Computed values

| compound | system | method | remark | Ti 2p3/2 binding energy shift relative to the substrate peak [eV] |
|---|---|---|---|---|
| clean TiN(100) surface | surface Ti atom (bonded to 5 N, and to N of the adsorbate; level with the adsorbate-free surface's top heavy atom; one of 3 alike) beside the adsorbed product of the step Ta(NtBu)(NEt2)3 → Ta(NtBu)(NEt2)2* + NEt2*, surface coverage 0.86 nm⁻² | RPBE ΔSCF on r2SCAN+rVV10 geometries | its lab check passed, but had no case like this; the product may have lower forms | 0.13 |